When orthorhombic CuCrO₂ (cuprous chromite) (space group Cmcm, No. 63) (at a pressure of 6 GPa) is calculated with TASK, the net magnetic moment is 0.00 μB/atom.
We ran HISS on orthorhombic Cu₂GeS₂Se (space group Imm2, No. 44) ((001) biaxial strain, ε = +1%) (remark: doubtful) and found that its calculated smallest direct gap is 1.186 eV.
We ran HSE on trigonal Al₃NPAs (space group P3m1, No. 156) ((112̄0) biaxial strain, ε = +1%) and found that its energy relative to the unstrained cell is 2.924 meV/atom and its mean in-plane stress, positive in tension is 1.454 GPa.
When tetragonal magnesium calcium telluride (MgCaTe₂) (space group P4/mmm, No. 123) is calculated with LDA (remark: doubtful: the gap is so narrow that the bands may be crossed or inverted), the calculated smallest direct gap is 0.690 eV.
We ran GGA-PBEsol on cubic RhPt intermetallic (space group Pm3̄m, No. 221) and found that its volume is 14.6 Å³/atom.
We ran PET-OMat-S (machine-learned potential) on tetragonal Cu₂Ag₂Zn intermetallic (space group I4/mmm, No. 139) (lattice fixed to that of Pd₂Ag₂Zn) and found that its lowest optical phonon at the zone centre (negative if imaginary) is 65.86 cm⁻¹.
We ran SevenNet-0 (machine-learned potential) on rhombohedral Na₂SiSeO₆ (space group R3, No. 146) and found that its volume is 11.0 Å³/atom.
We ran PET-OMAD-S (machine-learned potential) on SrMg5P4 (space group P-3m1) and found that its shear modulus (Hill average) is 31.79 GPa, its Young's modulus (Hill average) is 80.55 GPa, its elastic constant C11 is 105.2 GPa, its elastic constant C12 is 48.88 GPa, its elastic constant C13 is 29.74 GPa and its elastic constant C33 is 94.75 GPa.
When orthorhombic SnSi₅C₆ (space group Pmm2, No. 25) is calculated with PET-OMAD-S (machine-learned potential), the bulk modulus is 196 GPa.
We ran SevenNet-l3i5 (machine-learned potential) on cubic NbCoNiAl intermetallic (space group F4̄3m, No. 216) (at a pressure of 4.5 GPa) (remark: without LO-TO splitting) and found that its highest zone-center phonon frequency is 246 cm-1.
When MgLaAg2Cu2 (space group P-3m1) is calculated with r²SCAN, the density is 7.069 g/cm³, the mean distance to the nearest neighbour is 2.748 Å, the lattice constant a is 4.466 Å, the lattice constant c is 6.883 Å and the mean distance from the Cu site to its 10 nearest neighbours is 2.912 Å.
We ran HSE12s on Pd5Sn (space group C2/m) (+1.5% biaxial strain in the (010) plane) and found that its volume is 15.6 Å³/atom.